Simulation summary

[r2SCAN+D3(BJ)] AuGaNI (R3m, no. 160): N(E) within ~0.2 eV of EF = 0.297 states/eV per atom, average electron speed at the Fermi level = 6.796 10⁵ m/s